Computed values

H2 O2 Zn1, neutral point defect V_H in a sheet, 35-atom simulation cell | HSE06@PBE (remark: doubtful) | electron affinity 3.56 eV
As1 K2 Sb1 Sn2(11-20) surface in #156, 8.7 Å thin film | PBE0@PBE | electron affinity 1.40 eV
Mo1 S2 Te2 W1 in #8, sheet, 1L | SCAN | electron affinity 3.84 eV
S1 Se1 W1 in #160, sheet, 1L | r2SCAN+rVV10 (remark: doubtful) | electron affinity 4.02 eV
As1 Ga1 In2 N2(11-20) surface in #156, 7.2 Å thin film | PBEsol | electron affinity 4.48 eV
Bi4Te3Se3, neutral Te vacancy (3-fold site) in a sheet, 20-atom cell | HSE06 (remark: doubtful) | electron affinity 4.51 eV
Cd1 Se1 Te1 Zn1(11-20) surface in #160, 4.3 Å thin film | PBEsol | electron affinity 3.48 eV
ordered AlSe0.5S0.5 in #156, sheet, 1L | LDA | electron affinity 4.25 eV
Mg1 S1 Se1 Zn1(11-20) surface in #156, 8.1 Å thin film | LDA | electron affinity 3.67 eV
ordered InSe0.5S0.5(100) surface in #31, 6.0 Å thin film | PBEsol | electron affinity 4.74 eV
Na3As-type Na3Sb(0001) surface, 4.8 Å thin film | HSE06@PBE | electron affinity 2.00 eV; vs lab value: Na3Sb (hexagonal, P63/mmc): electron affinity = 2.5 eV (n-type)
PbBr2 in P63mc, sheet, 1 layer | rVV10 | electron affinity 4.45 eV